Computed values

orthorhombic CaSi in Cmcm, Ca-rich by 0.2 at.% by RPBE + transition-state theory with r2SCAN vibrations (remark: the same calculation in r2SCAN missed its lab check on diffusion in compounds; a lower path may exist) → Arrhenius activation energy of the a-axis net-transport diffusion coefficient (not the tracer one) of Ca at 300 °C 2.20 eV, log₁₀ of the a-axis Ca diffusivity for net mass transport (not the tracer diffusivity) in cm²/s at 100 °C -37.0, log₁₀ of the a-axis Ca diffusivity for net mass transport (not the tracer diffusivity) in cm²/s at 300 °C -26.5, log₁₀ of the a-axis Ca diffusivity for net mass transport (not the tracer diffusivity) in cm²/s at 400 °C -23.6